Relaxed structures from a DFT study of a Ga vacancy near the interface of HfO2 on GaN(0001)

They can include metastable forms and reference structures, such as a clean host or a free molecule. Learned potentials proposed many of the starting structures, and made any amorphous part.

A periodic cell (Ga74H4Hf36N75O73, charge +2, net moment 3 μB), relaxed in r2SCAN:
262
Lattice="11.4785 0 0 -0.4415 11.47 0 0.3635 -0.1144 23.3649" pbc="T T T"
N 6.718 0.417 0.065
N 8.948 2.598 0.081
N 5.78 3.372 0.064
N 2.562 3.968 0.109
N 10.964 4.719 0.137
N 4.897 6.367 0.093
N 1.811 7.014 0.088
N 10.239 7.865 0.09
N 0.975 10.249 0.107
N 0.553 1.576 0.204
N 6.973 8.622 0.171
N 8 5.635 0.267
N 9.308 10.916 0.308
N 3.656 0.982 0.385
N 4.092 9.363 0.356
Ga 4.371 4.553 0.693
Ga 0.544 8.417 0.688
Ga 8.811 9.066 0.698
Ga 8.485 0.851 0.775
Ga 5.391 1.63 0.849
Ga 10.724 2.912 0.815
Ga 7.547 3.783 0.773
Ga 1.243 5.261 0.758
Ga 9.826 6.101 0.817
Ga 3.513 7.521 0.842
Ga 5.887 10.104 0.782
Ga 2.703 10.652 0.834
Ga 2.226 2.212 0.884
Ga 6.618 6.841 0.948
Ga -0.37 11.372 0.979
N 8.456 0.758 2.742
N 7.569 3.813 2.747
N 4.441 4.572 2.695
N 1.339 5.322 2.73
N 0.497 8.39 2.695
N 8.86 9.132 2.702
N 5.792 9.969 2.741
N 5.374 1.544 2.782
N 10.668 3.004 2.784
N 9.765 6.099 2.773
N 6.652 6.853 2.842
N 3.563 7.615 2.778
N 2.699 10.667 2.784
N 2.259 2.259 2.85
N -0.394 11.405 2.877
Ga 6.697 0.272 3.405
Ga 3.606 0.99 3.379
Ga 0.496 1.743 3.436
Ga 8.893 2.533 3.404
Ga 5.791 3.336 3.379
Ga 2.684 4.072 3.352
Ga 11.074 4.803 3.401
Ga 8.012 5.585 3.424
Ga 4.875 6.328 3.413
Ga 1.776 7.101 3.383
Ga 10.205 7.891 3.371
Ga 7.113 8.661 3.393
Ga 4.035 9.406 3.396
Ga 0.947 10.129 3.433
Ga 9.29 10.905 3.404
N 3.775 0.811 5.288
N 0.261 1.695 5.346
N 5.804 3.309 5.34
N 2.751 4.308 5.277
N 10.198 7.885 5.346
N 7.113 8.651 5.349
N 6.704 0.226 5.351
N 8.883 2.526 5.371
N 11.072 4.825 5.371
N 8 5.596 5.375
N 4.904 6.358 5.361
N 1.799 7.12 5.351
N 4.039 9.386 5.35
N 0.934 10.145 5.385
N 9.305 10.912 5.36
Ga 8.462 0.734 6.017
Ga 5.415 1.528 5.99
Ga 7.569 3.814 6.002
Ga 4.512 4.573 6.012
Ga 1.322 5.358 6.035
Ga 9.759 6.114 6.017
Ga 6.673 6.875 6.007
Ga 3.568 7.612 6.006
Ga 0.468 8.37 6.029
Ga 8.872 9.138 6.026
Ga 5.797 9.916 6.003
Ga 2.69 10.62 6.022
Ga 11.072 11.384 6.031
Ga 10.62 3.085 6.066
N 5.389 1.495 7.912
N 7.573 3.8 7.948
N 4.487 4.572 7.937
N 5.792 9.909 7.947
N 2.703 10.659 7.95
N 11.521 -0.031 7.964
N 8.461 0.722 7.966
N 10.652 3.055 8.018
N 1.361 5.34 7.982
N 9.766 6.102 7.978
N 6.666 6.875 7.964
N 3.566 7.619 7.961
N 0.472 8.38 7.982
N 8.879 9.15 7.98
N 2.267 2.265 8.149
Ga 3.643 0.964 8.531
Ga 6.692 0.208 8.596
Ga 0.47 1.734 8.617
Ga 8.871 2.503 8.599
Ga 5.801 3.275 8.553
Ga 2.727 4.094 8.556
Ga 7.991 5.596 8.593
Ga 4.902 6.361 8.607
Ga 1.807 7.129 8.628
Ga 7.115 8.66 8.645
Ga 4.041 9.397 8.606
Ga 0.926 10.174 8.592
Ga 11.079 4.853 8.668
Ga 10.181 7.88 8.662
Ga 9.333 10.916 8.658
N 6.693 0.202 10.534
N 3.638 1.006 10.458
N 5.807 3.257 10.467
N 2.758 4.045 10.493
N 7.97 5.587 10.538
N 0.924 10.195 10.517
N 0.547 1.761 10.584
N 8.885 2.483 10.561
N 4.872 6.357 10.567
N 1.789 7.119 10.603
N 10.175 7.881 10.618
N 7.107 8.68 10.593
N 4.022 9.415 10.554
N 9.368 10.931 10.615
N 11.098 4.859 10.667
Ga 2.361 2.267 11.133
Ga 10.661 3.033 11.096
Ga 7.542 3.785 11.065
Ga 4.525 4.532 11.139
Ga 0.455 8.446 11.144
Ga 2.699 10.713 11.091
Ga 8.434 0.669 11.181
Ga 5.395 1.495 11.167
Ga 1.461 5.283 11.165
Ga 6.662 6.896 11.153
Ga 3.56 7.656 11.204
Ga 11.566 -0.026 11.28
Ga 9.691 6.12 11.312
Ga 5.762 9.942 11.279
Ga 8.866 9.158 11.364
O 10.601 2.809 12.943
O 7.516 3.67 12.927
H 8.845 9.246 12.913
O 2.499 11.044 12.865
O 5.372 1.287 12.965
O 2.502 2.398 13.021
O 4.821 4.23 12.956
O 2.081 5.275 12.964
O 6.41 6.898 12.991
O 0.629 8.632 13.012
O 0.328 0.095 13.145
O 8.31 0.613 13.094
O 9.24 6.224 13.082
O 3.394 7.873 13.085
O 5.627 9.935 13.133
Hf 8.816 2.471 13.916
Hf 1.552 7.058 13.91
Hf 0.708 1.949 13.999
Hf 6.476 5.107 14.098
Hf 3.927 0.832 14.172
Hf 5.144 8.038 14.187
Hf 1.234 10.21 14.341
Hf 3.378 4.362 14.357
O 4.725 6.033 14.63
Hf 6.883 11.089 14.621
O 11.459 5.985 14.686
Hf 9.45 6.186 15.017
O 6.824 9.008 14.958
O 8.939 4.109 15.069
O 1.895 0.819 15.161
O 1.504 3.421 15.227
O 3.094 10.444 15.159
O 10.468 1.86 15.386
O 5.571 0.388 15.547
O 7.749 1.693 15.511
O 3.997 2.545 15.453
O 2.44 5.938 15.452
O 1.453 8.291 15.5
O 7.453 6.335 15.575
O 6.049 4.103 15.79
O -0.141 10.178 15.804
O 8.558 10.729 15.862
O 4.301 8.374 16.123
O 9.722 7.946 16.225
Hf 0.723 4.969 16.339
Hf 7.855 8.842 16.622
Hf 10.713 0.185 16.676
Hf 6.03 2.22 16.7
Hf 4.203 10.39 16.846
Hf 9.395 3.151 16.915
O 10.019 5.262 16.851
Hf 2.537 2.22 17.036
Hf 3.013 7.137 17.04
O 6.251 10.157 17.123
Hf 0.021 8.604 17.169
O 4.677 5.875 17.336
O 2.451 4.37 17.39
Hf 6.714 5.452 17.415
O 0.854 1.219 17.547
O 7.561 3.431 17.587
O 0.744 6.604 17.561
O 3.556 0.511 17.692
O 11.416 3.639 17.653
O 6.946 7.495 17.889
O 2.09 8.906 17.886
O 9.822 1.44 18.053
O 4.444 2.822 18.098
O 10.682 10.21 18.203
O 6.122 0.91 18.355
O 8.242 9.573 18.639
Hf 3.873 4.709 18.795
O 8.455 5.761 18.797
O 4.443 9.856 18.85
Hf 10.442 5.594 18.865
O 10.356 7.638 19.132
Hf 6.409 10.555 19.138
Hf 11.547 2.255 19.193
O 5.905 4.819 19.242
O 3.166 6.77 19.158
O 2.179 2.683 19.329
Hf 4.316 1.11 19.609
O 10.077 3.7 19.645
Hf 8.023 7.584 19.637
Hf 2.878 8.984 19.738
Hf 9.668 10.477 19.945
O 11.388 0.583 20.343
O 2.343 10.786 20.32
O 8.37 0.149 20.413
O 6.479 8.871 20.376
O 5.718 0.024 20.744
O 5.54 2.479 20.689
O 1.371 5.131 20.678
O 1.346 7.912 20.801
O 3.921 4.708 20.955
O 9.048 8.762 21.021
Hf 6.181 4.352 21.142
O 10.085 5.885 21.076
O 6.955 6.419 21.139
O 11.193 9.867 21.235
O 0.233 2.868 21.298
O 7.946 3.375 21.258
Hf 2.651 6.458 21.333
Hf 10.845 7.835 21.294
O 3.999 8.075 21.294
O 2.963 1.49 21.382
Hf 2.176 3.356 21.4
Hf 7.099 1.306 21.465
Hf 1.431 -0.024 21.614
Hf 10.003 3.913 21.665
Hf 5.907 7.911 21.97
H 8.273 5.749 22.637
H 3.947 0.965 22.729
H 9.777 10.81 22.661

A periodic cell (Ga74H4Hf36N75O73, charge +3), relaxed in r2SCAN:
262
Lattice="11.4785 0 0 -0.4415 11.47 0 0.3635 -0.1144 23.3649" pbc="T T T"
N 6.721 0.435 0.109
N 8.971 2.614 0.125
N 5.796 3.371 0.127
N 4.902 6.415 0.134
N 1.844 7.059 0.105
N 10.254 7.884 0.094
N 1.002 10.277 0.144
N 0.559 1.591 0.205
N 2.586 3.994 0.198
N 10.971 4.729 0.182
N 7.005 8.659 0.207
N 4.165 9.37 0.236
N 8.007 5.648 0.281
N 3.691 0.974 0.377
N 9.343 10.945 0.35
Ga 4.422 4.606 0.639
Ga 1.236 5.322 0.71
Ga 0.555 8.45 0.673
Ga 8.825 9.094 0.7
Ga 8.488 0.856 0.793
Ga 2.252 2.167 0.824
Ga 10.75 2.915 0.837
Ga 7.567 3.796 0.784
Ga 9.828 6.131 0.813
Ga 5.844 10.091 0.842
Ga 2.803 10.606 0.782
Ga 5.398 1.629 0.899
Ga 6.641 6.89 0.931
Ga 3.555 7.634 0.864
Ga -0.331 11.401 1.018
N 4.486 4.612 2.736
N 0.511 8.41 2.703
N 8.894 9.16 2.726
N 8.463 0.775 2.774
N 2.281 2.285 2.812
N 10.726 2.995 2.849
N 7.598 3.818 2.775
N 1.343 5.368 2.751
N 9.78 6.113 2.784
N 6.677 6.88 2.85
N 3.576 7.655 2.817
N 5.826 9.996 2.809
N 2.725 10.721 2.816
N 0.084 -0.011 2.939
N 5.344 1.553 2.865
Ga 2.701 4.097 2.913
Ga 6.704 0.287 3.44
Ga 8.931 2.533 3.412
Ga 5.821 3.343 3.374
Ga 11.079 4.814 3.381
Ga 8.022 5.603 3.414
Ga 4.898 6.389 3.396
Ga 1.803 7.146 3.369
Ga 10.222 7.91 3.369
Ga 7.141 8.695 3.397
Ga 4.059 9.455 3.402
Ga 0.977 10.146 3.425
Ga 9.314 10.932 3.416
Ga 3.564 1.034 3.461
Ga 0.581 1.772 3.516
N 5.831 3.304 5.34
N 1.831 7.115 5.349
N 6.636 0.284 5.39
N 8.999 2.506 5.387
N 11.098 4.803 5.361
N 7.997 5.586 5.378
N 4.908 6.403 5.356
N 10.204 7.875 5.355
N 7.132 8.688 5.365
N 4.022 9.454 5.371
N 0.934 10.12 5.381
N 9.341 10.957 5.379
N 3.312 1.127 5.523
N 0.823 1.744 5.551
Ga 8.447 0.738 6.031
Ga 5.293 1.553 6.007
Ga 7.665 3.778 6.003
Ga 9.734 6.115 6.02
Ga 6.719 6.927 6.016
Ga 3.581 7.671 6.021
Ga 0.457 8.392 6.035
Ga 8.896 9.169 6.034
Ga 5.793 9.945 6.016
Ga 2.653 10.665 6.037
Ga 11.124 11.398 6.035
N 2.233 2.127 6.055
Ga 10.763 3.028 6.072
Ga 4.83 4.689 6.08
Ga 1.144 5.56 6.115
N 2.248 2.156 7.615
N 5.362 1.474 7.914
N 7.583 3.773 7.937
N 4.482 4.547 7.905
N 8.453 0.701 7.971
N 10.678 3.019 8.008
N 1.37 5.305 7.96
N 9.769 6.072 7.972
N 6.662 6.853 7.964
N 3.571 7.607 7.962
N 0.474 8.337 7.979
N 8.881 9.129 7.985
N 5.792 9.892 7.955
N 2.693 10.619 7.959
N 11.072 11.395 7.963
Ga 2.709 3.974 8.43
Ga 3.601 0.939 8.489
Ga 6.683 0.19 8.601
Ga 0.506 1.686 8.557
Ga 8.885 2.472 8.599
Ga 5.819 3.231 8.553
Ga 7.988 5.572 8.6
Ga 4.894 6.362 8.628
Ga 1.827 7.118 8.648
Ga 4.045 9.387 8.623
Ga 0.919 10.135 8.6
Ga 11.062 4.813 8.679
Ga 10.177 7.856 8.669
Ga 7.116 8.648 8.658
Ga 9.326 10.896 8.669
N 3.606 0.993 10.4
N 5.805 3.238 10.447
N 2.743 3.985 10.373
N 6.682 0.182 10.532
N 0.564 1.735 10.51
N 8.882 2.458 10.549
N 7.965 5.561 10.533
N 0.917 10.162 10.511
N 11.097 4.827 10.649
N 4.862 6.33 10.562
N 1.79 7.089 10.593
N 10.17 7.851 10.613
N 7.101 8.658 10.599
N 4.019 9.395 10.561
N 9.359 10.912 10.62
Ga 5.368 1.472 11.135
Ga 2.35 2.24 11.12
Ga 10.667 2.991 11.069
Ga 7.539 3.757 11.069
Ga 4.501 4.497 11.104
Ga 1.472 5.239 11.12
Ga 0.448 8.418 11.144
Ga 2.69 10.699 11.08
Ga 8.421 0.647 11.196
Ga 6.66 6.872 11.16
Ga 3.556 7.637 11.22
Ga 11.566 -0.046 11.264
Ga 9.686 6.093 11.313
Ga 5.757 9.924 11.297
Ga 8.863 9.134 11.373
O 2.49 11.032 12.848
O 5.331 1.284 12.925
O 10.593 2.762 12.907
O 7.503 3.639 12.921
O 4.797 4.215 12.915
O 2.077 5.252 12.908
H 8.852 9.217 12.919
O 2.475 2.392 12.988
O 6.402 6.882 12.986
O 0.616 8.61 12.999
O 0.328 0.077 13.119
O 8.286 0.592 13.105
O 9.22 6.204 13.07
O 3.384 7.852 13.084
O 5.619 9.915 13.146
Hf 8.816 2.447 13.917
Hf 1.528 7.026 13.892
Hf 0.691 1.925 13.997
Hf 6.456 5.084 14.086
Hf 3.923 0.813 14.16
Hf 5.14 8.025 14.195
Hf 3.358 4.339 14.329
Hf 1.232 10.184 14.333
O 4.71 6.007 14.611
O 11.435 5.96 14.665
Hf 6.886 11.066 14.662
O 8.95 4.094 15.049
Hf 9.429 6.181 15.011
O 6.83 8.987 14.971
O 3.091 10.426 15.143
O 1.896 0.807 15.15
O 1.483 3.41 15.192
O 10.466 1.836 15.369
O 3.98 2.536 15.424
O 2.419 5.907 15.417
O 5.561 0.392 15.537
O 7.761 1.69 15.535
O 1.447 8.272 15.47
O 7.431 6.313 15.564
O 6.037 4.083 15.774
O -0.134 10.172 15.804
O 8.566 10.718 15.875
O 4.3 8.36 16.116
O 9.708 7.939 16.22
Hf 0.694 4.946 16.325
Hf 7.854 8.837 16.65
Hf 10.72 0.176 16.688
Hf 6.019 2.219 16.702
Hf 4.191 10.374 16.839
Hf 9.364 3.133 16.905
O 9.969 5.266 16.851
Hf 2.54 2.202 17.005
Hf 2.983 7.114 17.008
O 6.247 10.186 17.103
Hf 0.008 8.59 17.167
O 4.652 5.851 17.312
O 2.429 4.332 17.351
Hf 6.685 5.462 17.403
O 0.736 6.598 17.504
O 0.857 1.231 17.555
O 7.541 3.446 17.588
O 11.368 3.634 17.64
O 3.558 0.507 17.692
O 2.089 8.909 17.844
O 6.913 7.503 17.899
O 9.812 1.436 18.052
O 4.421 2.813 18.09
O 10.666 10.201 18.205
O 6.129 0.935 18.37
O 8.22 9.582 18.653
Hf 3.827 4.705 18.785
O 8.407 5.778 18.826
O 4.445 9.861 18.841
Hf 10.379 5.601 18.854
O 3.069 6.707 19.093
O 10.409 7.632 19.124
Hf 6.403 10.579 19.137
Hf 11.53 2.269 19.197
O 5.87 4.825 19.228
O 2.143 2.777 19.364
Hf 4.329 1.117 19.619
O 10.059 3.708 19.657
Hf 7.937 7.59 19.699
Hf 2.859 8.978 19.7
Hf 9.656 10.486 19.954
O 11.41 0.578 20.324
O 2.35 10.778 20.323
O 8.367 0.17 20.434
O 6.466 8.935 20.42
O 5.714 0.043 20.749
O 5.533 2.5 20.712
O 1.312 5.158 20.79
O 1.351 7.944 20.809
O 3.892 4.716 20.96
O 9.048 8.755 21.002
Hf 6.178 4.402 21.107
O 10.043 5.897 21.091
O 4.008 7.988 21.123
O 6.879 6.471 21.17
O 11.684 2.861 21.311
O 7.936 3.4 21.291
Hf 2.642 6.474 21.347
Hf 10.844 7.832 21.273
O 11.172 9.875 21.265
O 2.949 1.498 21.381
Hf 2.145 3.365 21.395
Hf 7.085 1.32 21.491
Hf 1.439 -0.037 21.612
Hf 9.989 3.928 21.671
Hf 5.796 8.049 22.024
H 4.028 0.943 22.72
H 8.273 5.757 22.65
H 9.83 10.848 22.704

A periodic cell (Ga74H4Hf36N75O73, charge +3), relaxed in r2SCAN:
262
Lattice="11.4785 0 0 -0.4415 11.47 0 0.3635 -0.1144 23.3649" pbc="T T T"
N 6.691 0.441 0.092
N 8.908 2.639 0.119
N 5.737 3.411 0.135
N 2.559 4.017 0.093
N 10.234 7.895 0.088
N 0.992 10.269 0.094
N 10.959 4.782 0.187
N 4.862 6.407 0.166
N 1.819 7.028 0.166
N 6.967 8.65 0.214
N 4.127 9.373 0.233
N 7.983 5.665 0.292
N 9.279 10.939 0.288
N 3.678 0.991 0.392
N 0.482 1.687 0.693
Ga 4.345 4.607 0.749
Ga 0.538 8.424 0.686
Ga 8.785 9.078 0.683
Ga 8.452 0.872 0.779
Ga 2.302 2.258 0.835
Ga 7.504 3.826 0.79
Ga 1.251 5.266 0.821
Ga 9.805 6.152 0.827
Ga 5.81 10.095 0.84
Ga 2.783 10.628 0.793
Ga 5.386 1.655 0.904
Ga 10.62 3.042 0.873
Ga 3.534 7.637 0.905
Ga -0.399 11.317 0.924
Ga 6.6 6.877 0.959
N 0.509 8.387 2.711
N 8.85 9.144 2.71
N 8.436 0.782 2.759
Ga 0.48 1.73 2.813
N 2.285 2.288 2.827
N 7.549 3.843 2.774
N 4.393 4.59 2.787
N 1.362 5.296 2.822
N 9.76 6.129 2.797
N 3.557 7.656 2.844
N 5.799 9.999 2.805
N 2.705 10.729 2.821
N 5.338 1.565 2.862
N 10.61 3.063 2.891
N 6.637 6.869 2.868
N 11.056 11.347 2.889
Ga 6.676 0.291 3.434
Ga 8.85 2.551 3.416
Ga 5.778 3.369 3.403
Ga 11.067 4.845 3.424
Ga 8.003 5.616 3.431
Ga 4.859 6.357 3.442
Ga 1.793 7.098 3.402
Ga 10.205 7.923 3.364
Ga 7.099 8.681 3.398
Ga 4.034 9.455 3.415
Ga 0.968 10.13 3.408
Ga 9.255 10.913 3.383
Ga 3.555 1.052 3.467
Ga 2.672 4.013 3.473
N 6.647 0.278 5.384
N 8.876 2.525 5.386
N 5.831 3.35 5.359
N 11.099 4.85 5.392
N 8.017 5.626 5.392
N 4.87 6.357 5.394
N 1.83 7.034 5.378
N 10.215 7.926 5.352
N 7.088 8.667 5.366
N 3.994 9.492 5.381
N 0.957 10.144 5.373
N 9.266 10.941 5.353
N 3.449 1.29 5.528
N 2.729 3.768 5.538
Ga 8.413 0.75 6.045
Ga 5.372 1.598 6.013
N 2.404 2.328 6.049
Ga 7.552 3.859 6.019
Ga 4.506 4.563 6.037
Ga 9.762 6.176 6.031
Ga 6.653 6.886 6.021
Ga 3.571 7.665 6.016
Ga 0.515 8.31 6.029
Ga 8.832 9.127 6.034
Ga 5.777 9.951 6.017
Ga 2.671 10.77 6.033
Ga 10.418 3.281 6.125
Ga 1.39 5.251 6.062
Ga 10.988 11.105 6.063
N 2.388 2.318 7.609
N 11.554 0 7.902
N 5.436 1.527 7.928
N 2.727 10.709 7.948
N 8.481 0.736 7.974
N 10.691 3.065 7.978
N 7.626 3.822 7.954
N 4.544 4.607 7.954
N 1.402 5.338 7.992
N 9.796 6.122 7.981
N 6.696 6.9 7.974
N 3.59 7.653 7.965
N 0.501 8.394 7.971
N 8.906 9.178 7.98
N 5.814 9.931 7.957
Ga 3.67 1.027 8.486
Ga 0.595 1.78 8.469
Ga 2.785 4.081 8.502
Ga 6.708 0.223 8.613
Ga 8.89 2.502 8.619
Ga 5.85 3.305 8.564
Ga 8.017 5.622 8.608
Ga 4.929 6.396 8.617
Ga 1.843 7.139 8.626
Ga 4.061 9.428 8.61
Ga 0.972 10.183 8.579
Ga 11.118 4.887 8.676
Ga 10.206 7.904 8.668
Ga 7.134 8.683 8.659
Ga 9.346 10.946 8.668
N 3.644 1.039 10.399
N 0.606 1.779 10.444
N 2.784 4.031 10.426
N 6.714 0.214 10.541
N 5.846 3.276 10.465
N 7.996 5.6 10.542
N 0.947 10.204 10.485
N 8.915 2.488 10.556
N 11.12 4.86 10.648
N 4.893 6.377 10.568
N 1.812 7.125 10.586
N 10.198 7.892 10.61
N 7.133 8.697 10.602
N 4.043 9.435 10.551
N 9.398 10.951 10.604
Ga 5.406 1.516 11.139
Ga 2.383 2.28 11.116
Ga 10.707 3.02 11.054
Ga 7.575 3.797 11.078
Ga 4.545 4.544 11.112
Ga 1.495 5.278 11.119
Ga 0.48 8.455 11.13
Ga 2.723 10.743 11.062
Ga 11.606 0 11.231
Ga 8.452 0.674 11.198
Ga 6.686 6.909 11.161
Ga 3.577 7.674 11.204
Ga 9.716 6.13 11.314
Ga 5.781 9.957 11.295
Ga 8.895 9.171 11.369
O 2.515 11.044 12.835
O 5.36 1.301 12.926
O 10.626 2.756 12.891
O 7.541 3.66 12.931
O 4.83 4.221 12.921
O 2.088 5.253 12.911
H 8.886 9.272 12.914
O 2.493 2.407 12.991
O 6.434 6.896 12.991
O 0.639 8.619 12.989
O 0.36 0.09 13.088
O 8.319 0.595 13.103
O 9.261 6.234 13.075
O 3.398 7.864 13.075
O 5.644 9.931 13.144
Hf 8.846 2.451 13.911
Hf 1.539 7.022 13.88
Hf 0.711 1.917 13.994
Hf 6.464 5.098 14.083
Hf 3.953 0.81 14.151
Hf 5.152 8.035 14.177
Hf 3.366 4.327 14.308
Hf 1.265 10.18 14.322
O 4.722 6.016 14.604
O 11.457 5.953 14.671
Hf 6.919 11.058 14.661
Hf 9.453 6.172 15.014
O 6.851 8.98 14.963
O 1.923 0.793 15.139
O 8.998 4.082 15.056
O 3.128 10.414 15.12
O 1.505 3.386 15.211
O 10.492 1.82 15.365
O 4.006 2.532 15.414
O 2.432 5.872 15.407
O 5.591 0.388 15.527
O 7.795 1.684 15.532
O 1.49 8.26 15.453
O 7.456 6.306 15.576
O 6.071 4.072 15.766
O -0.099 10.157 15.799
O 8.59 10.693 15.876
O 4.33 8.358 16.098
O 9.723 7.924 16.222
Hf 0.708 4.928 16.332
Hf 7.857 8.799 16.648
Hf 10.735 0.148 16.675
Hf 6.033 2.213 16.679
Hf 4.215 10.363 16.824
Hf 9.384 3.112 16.907
O 9.995 5.251 16.86
Hf 2.554 2.194 16.987
Hf 3.005 7.106 16.958
O 6.273 10.183 17.094
Hf 0.03 8.563 17.166
O 4.672 5.823 17.287
O 2.421 4.301 17.387
Hf 6.701 5.432 17.406
O 0.869 1.22 17.549
O 0.78 6.587 17.468
O 7.56 3.417 17.59
O 3.572 0.49 17.657
O 11.381 3.631 17.685
O 2.092 8.89 17.819
O 6.898 7.476 17.903
O 9.838 1.41 18.055
O 4.449 2.813 18.061
O 10.652 10.172 18.192
O 6.101 0.903 18.368
O 8.206 9.531 18.66
Hf 3.848 4.722 18.776
O 8.425 5.762 18.824
O 4.466 9.764 18.802
Hf 10.397 5.555 18.867
O 3.092 6.719 19.036
O 10.509 7.585 19.117
Hf 6.386 10.531 19.139
Hf 11.543 2.215 19.205
O 5.888 4.809 19.24
O 2.229 2.643 19.377
Hf 4.327 1.134 19.555
O 10.063 3.648 19.68
Hf 7.887 7.542 19.721
Hf 2.899 8.85 19.657
Hf 9.636 10.435 19.936
O 2.388 10.711 20.215
O 11.408 0.529 20.329
O 8.345 0.127 20.432
O 6.437 8.901 20.442
O 5.677 0.019 20.717
O 5.461 2.478 20.728
O 1.322 5.13 20.738
O 3.894 4.72 20.936
O 1.382 7.904 20.853
O 9.038 8.685 20.979
Hf 6.136 4.379 21.146
O 10.02 5.853 21.084
O 4.002 7.885 21.134
O 6.855 6.436 21.197
O 11.154 9.792 21.197
O 7.89 3.356 21.279
Hf 10.849 7.769 21.254
O 11.696 2.827 21.372
Hf 2.161 3.344 21.374
Hf 7.047 1.285 21.468
O 2.79 1.413 21.511
Hf 2.623 6.425 21.452
Hf 1.058 11.272 21.489
Hf 9.966 3.891 21.672
Hf 5.771 8.016 22.06
H 9.718 10.843 22.638
H 4.01 0.94 22.736
H 8.249 5.774 22.662
